First-principles data

Crystal & Case & Method & Atomic spin population (Voronoi partitioning) [electrons] \\
\hline
Si-I & magnesium on a lattice site (Mg_{Si}), charge -1, spin 1/2, about C3v symmetry, nucleus: Si with 4 Si at 2.35 to 2.36 Å, 3.65 Å from the atom with the most spin, mean of 3 alike & r2SCAN on HSE06 geometries & 0.035 \\